{"compound": "Mo3VS8", "space_group": "P-6m2", "system": "at 4.5 GPa", "method": "HSE06+D3(BJ)", "max. atomic spin moment ms [μB]": 1.098}